First-principles data

Q: What does r2SCAN+rVV10 give for the reaction Al-O + HF → Al-F + H-O of one molecule with one Al-O bond in amorphous phase of LaAlO3 (at one 1.77 Å bond picked as typical, with the attacked Al bonded to 4 O, and the leaving O to 1 Al and 3 La at angles of 98°, 101° and 139° to the bond) (remark: a learned potential made the glass)?
A: The theoretical E_LUMO − E_HOMO at Γ for the starting cell without the molecule is 4.14 eV.

Task: estimate the r2SCAN result for an O atom (bonded to 1 Ga and 2 Zn at 1.86 to 2.04 Å) in amorphous gallium-zinc oxide (1:1 Ga:Zn) (defect-free, quenched sample 6) (remark: such values missed their lab check; a learned potential made the glass; the sign means little, as η is near 1).
Answer: ¹⁷O quadrupolar coupling constant C_Q -3.57 MHz and EFG asymmetry parameter η 0.90

Q: What does rev-vdW-DF2 give for the band of the antisymmetric Si-N stretch of NH bonded to two Si (mixed with the Si-N stretch of NH2 bonded to Si; 3 modes per cell) on amorphous Si2N2O slab bearing 1.7 NH2, 3.4 OH and 3.4 NH per square nanometer of surface (1.2 nm² cell) (remark: one small patch, and a learned potential made the glass)?
A: The d_avg of the bonds involved in the stretching mode is 1.728 Å.

Task: estimate the DD-PBE0 on HSE06 geometries result for Ga on Si's site next to Te on Si's site in diamond cubic Si (Fd-3m) (charge 0, spin 1/2, about C3v symmetry, nucleus: Si with 4 Si at 2.35 to 2.36 Å, 3.65 Å from the atom with the most spin, mean of 6 alike) (remark: the cell is far too small for this state; sensitive to the k-mesh; the isotropic part lacks core polarization).
Answer: ²⁹Si a_iso -9.71 MHz and anisotropic part b of the silicon-29 hyperfine interaction (where A∥ = a + 2b) -0.44 MHz

Q: What does r2SCAN give for SiGe (F-43m) with O on 3.12% of the Ge sites (7.3×10²⁰ cm⁻³) (ordered alloy, periodic array of neutral dopants, at the undoped r2SCAN lattice, site symmetry mm2, no spin-orbit coupling) (remark: not checked against measurements; one dopant per cell can't show mixed charge states)?
A: The host-band free-carrier density normalised to the dopant density is 0.00.

Task: estimate the HSE06 ΔSCF result for a Si atom (bonded to 2 O at 1.65 to 1.66 Å, 1 C at 2.07 Å and 1 Si at 2.46 Å; 1.4 Å from the defect's centre; 1.5 Å into the amorphous SiO2 from the interface at the C face (000-1) of 4H-SiC) at an O vacancy (charge 0; 2.3 Å into the amorphous SiO2 from the interface at the C face (000-1) of 4H-SiC) in a stack of nitrided SiO2 on the (0001) and (000-1) faces of 4H-SiC (remark: atoms' shifts narrowly missed their lab check; one small model of the interface; the frozen core made Si's shifts 12% too large in test molecules).
Answer: Si 2p BE shift vs. the same atom without the defect -0.48 eV

Q: What does G₀W₀@r2SCAN + r2SCAN relaxation energies give for Pt_i in monoclinic ordered Sc0.125Al0.875N (Cm) (an ordered alloy) (remark: a lower state may be missing; not converged with the cell's size; spin-orbit coupling matters here, and is left out; less sure for a partly filled d or f shell; the host's gap may be too narrow; not checked against measurements)?
A: The (+1/0) charge transition level above the VBM is 1.44 eV and the (0/-2) charge transition level above the VBM is 5.35 eV.

Task: estimate the rev-vdW-DF2//r2SCAN+rVV10 result for the etch step *TiCl2 + HCl(g) → *TiCl2-Cl + H (on 1 O) (HCl splitting its H-Cl bond; once the site has reacted with 2 HCl) on bare anatase TiO2 (001) slab (1.28 nm² cell) (remark: not checked against measurements; the reference surface relaxed to a lower form; the surface is metastable, as it has a lower form).
Answer: activation energy from the adsorbed state 0.06 eV, E_TS − E_separated reactants -0.17 eV, activation barrier in the reverse direction 0.46 eV and overall barrier height, max(E_j − E_i) for state j after state i 0.06 eV

Task: estimate the harmonic transition-state theory on RPBE//rev-vdW-DF2 result for the reaction TiI* → Ti* + I* on Al-terminated Al3Ti(110) precovered with 10.7 C per nm² (1.4 nm² cell) (remark: the surface itself rearranges; the layer has a lower arrangement that the search missed; may include a further rebuilding of the surface).
Answer: lg(k_fwd/s⁻¹) at 200 °C 9.7, lg(k_fwd/s⁻¹) at 300 °C 10.1 and lg(k_fwd/s⁻¹) at 400 °C 10.4

Task: estimate the ωB97X-D3(BJ) result for gaseous Co(OOH)Cl.
Answer: μ 2.63 D

Q: What does r2SCAN+rVV10//rev-vdW-DF2 give for the reaction Rh(EtCp)(cod)* + O* → Rh(cyclo[C(CHCH3)CHCHCHCH])(cod)* + OH* on Rh(100) (cod: 1,5-cyclooctadiene) (remark: the same calculation in rev-vdW-DF2 missed its lab check; an adsorbed state has a lower form, perhaps behind a barrier)?
A: The E_act vs. separately adsorbed reactants is 0.78 eV.

Q: What does RPBE on rescaled r2SCAN geometries give for O_i in trigonal V2N (P-31m) (most stable site, O taken from O2 gas) (remark: not checked against measurements)?
A: The solution energy without ZPE correction is -1.64 eV and the heat of solution with the ZPE correction calculated in r2SCAN is -1.60 eV.